Simulation summary

- monoclinic Mn3Hg2O8 (space group C2/m): r2SCAN+U mass density 7.57 g/cm^3, decomposition energy (negative if stable) -6 meV per atom
- HfTi2TaNbC5 (space group Imm2): DFT-r2SCAN mass density 9.14 g/cm^3, cohesive energy 7.71 eV atom⁻¹, electronic density of states at the Fermi level N(EF) 0.271 per eV per atom